[harmonic transition-state theory on RPBE//rev-vdW-DF2] bond cleavage in HCHO* yielding HCO* and H* on the (0001) facet of Ru after preadsorption of 1.9 C5H4Et per nm², 1.59 nm² surface supercell (remark: any barrier to entering the layer is left out): base-10 logarithm of the reaction probability per incident gas molecule at 300 °C, if not blocked by the layer = -2.4
[harmonic transition-state theory on rev-vdW-DF2] (CH3)2NNH2* dissociating to N(CH3)2* + NH2* on Mo(110) carrying 2.3 preadsorbed (Cp) per square nanometre, 1.75 nm² surface supercell (remark: this method missed its lab check on clean surfaces' barriers; any barrier to entering the layer is left out; may be too fast, as any rise to the separated fragments isn't counted): base-10 logarithm of the reaction probability per incident gas molecule at 300 °C, if not blocked by the layer = 0.0
[harmonic transition-state theory on RPBE//rev-vdW-DF2] reaction Rh(EtCp)(cod)* → Rh(EtCp)* + cod* on Rh(111) precovered with 7.6 O per nm², 1.57 nm² cell, cod: 1,5-cyclooctadiene (remark: the layer has a lower arrangement that the search missed; the search may have missed a lower arrangement of the layer; the path may rise further; only an estimate, as no saddle converged; may be too fast, as any rise to the separated fragments isn't counted): base-10 logarithm of the reaction probability per incident gas molecule at 300 °C, if not blocked by the layer = -20.0